Calculated properties

* 3C-silicon carbide (F-43m), Gd_{Si} defect, q = -1, n_def = 1 × 10²⁰ cm⁻³, no scattering by free carriers: HSE06 (partly with r²SCAN force constants) + T-matrix and Boltzmann transport (remark: the same calculation in r2SCAN missed its lab check on dopants that give free carriers; the defect's scattering is probably a little low; from a small supercell, whose images affect the defect strongly) lattice thermal conductivity (T = 300 K, boundary mean free path Λb = 20 nm) 31.0 W/(m K), lattice thermal conductivity (T = 300 K, boundary mean free path Λb = 100 nm) 67.7 W/(m K), lattice thermal conductivity (T = 300 K, boundary mean free path Λb = 1000 nm) 102 W/(m K)
* diamond-cubic germanium (Fd-3m), Re_{Ge} defect, -1 charge state, excluding phonon scattering by free carriers: r²SCAN + T-matrix and Boltzmann transport (remark: this method missed its lab check on dopants that give free carriers) phonon thermal conductivity at room temperature and a defect density of 1 × 10¹⁷ cm⁻³ 60.3 W/(m K), κL at room temperature with 1 × 10¹⁸ defects/cm³ 59.8 W/(m K), κL at room temperature with 1 × 10¹⁹ defects/cm³ 55.5 W/(m K), κph (T = 300 K, N_def = 1 × 10²⁰ cm⁻³) 39.0 W/(m K), phonon thermal conductivity at room temperature and a defect density of 1 × 10²¹ cm⁻³ 16.8 W/(m K)
* ZnInGaO4 (R3m), Mg on In's site, ordered model, charge -1, no free-carrier scattering, 1e20 defects/cm³, averaged over directions: HSE06 (partly with r²SCAN force constants) + T-matrix and Boltzmann transport (remark: the same calculation in r2SCAN missed its lab check on dopants that give free carriers; the defect's scattering is probably a little low; the real, disordered material conducts heat much less well) lattice thermal conductivity (T = 300 K, boundary mean free path Λb = 20 nm) 5.45 W/(m K), lattice thermal conductivity (T = 300 K, boundary mean free path Λb = 100 nm) 9.72 W/(m K), lattice thermal conductivity (T = 300 K, boundary mean free path Λb = 1000 nm) 16.5 W/(m K)
* zinc-blende indium phosphide (F-43m), C_{In} defect, q = +1, n_def = 1 × 10²⁰ cm⁻³, no scattering by free carriers: HSE06 (partly with r²SCAN force constants) + T-matrix and Boltzmann transport (remark: the same calculation in r2SCAN missed its lab check on dopants that give free carriers; the defect's scattering is probably a little low) lattice thermal conductivity (T = 300 K, boundary mean free path Λb = 20 nm) 3.55 W/(m K), lattice thermal conductivity (T = 300 K, boundary mean free path Λb = 100 nm) 7.48 W/(m K), lattice thermal conductivity (T = 300 K, boundary mean free path Λb = 1000 nm) 15.4 W/(m K)